Calculated properties

* BN (space group F-43m, cubic), pair made of a substitutional C impurity at the N site and a substitutional C impurity at the N site, charge +1, spin 1/2, about C2v symmetry, nucleus: B with 4 N at 1.56 to 1.57 Å, 2.82 Å from the atom with the most spin: HSE06 (remark: in a test radical the isotropic part was over 25% off the all-electron value) principal ¹¹B hyperfine coupling constant of smallest magnitude -2.58 MHz, ¹¹B principal hyperfine component A_2 (intermediate in magnitude) -3.25 MHz, largest-magnitude principal value of A(¹¹B) -4.17 MHz, core spin-polarisation contribution to the ¹¹B Fermi contact term 0.53 MHz
* Mo(CO)3(ads) → Mo(CO)2(ads) + CO(ads) on Mo5Si3(110) with Si termination: harmonic transition-state theory on rev-vdW-DF2 (remark: this method missed its lab check on barriers; the saddle has no imaginary mode on a rigid slab; the barrier may be too low, as DFT didn't follow the whole path) lg(k_fwd/s⁻¹) at 200 °C -4.5, lg(k_fwd/s⁻¹) at 300 °C -1.4, lg(k_fwd/s⁻¹) at 400 °C 0.8, log10(k_rev/s⁻¹) at 300 °C, per site at unit coverages -2.2